Computed values

O-site N with added F close to the a-Al$_2$O$_3$/a-InGaZnO$_4$ interface, 0.2 Å into the a-InGaZnO$_4$ from interface 1 by HISS (remark: one site in one model; the glass itself may hold the carrier; includes a wider rearrangement of the stack; its depth differs with its charge; the same calculation in HSE06 missed its lab check) => +4/-1 trap level above the valence band edge of amorphous InGaZnO$_4$ 2.92 eV, +4/-2 trap level above the valence band edge of amorphous InGaZnO$_4$ 2.94 eV
interstitial In near the interface of amorphous SiO2 on amorphous InGaZnO4 (model 2), 3.7 Å into the amorphous SiO2 from interface 2, bonded to 4 O at charge +3, bonded to 1 O at charge +1 by TASK (remark: one site in one model; one charge is only metastable; includes a wider rearrangement of the stack; not converged with the cell's size; an unsure charge correction; the same calculation in HSE06 missed its lab check) => +3/+2 trap level above the valence band edge of amorphous InGaZnO$_4$ 2.57 eV
C on O's site with added H near the interface of amorphous HfO2 on amorphous InGaZnO4, 0.9 Å into the amorphous InGaZnO4 from interface 1 by hybrid DFT (HSE06) (remark: one site in one model; one charge is only metastable; includes a wider rearrangement of the stack; an unsure charge correction; this method missed its lab check) => +3/+2 trap level above the valence band edge of amorphous InGaZnO$_4$ 5.10 eV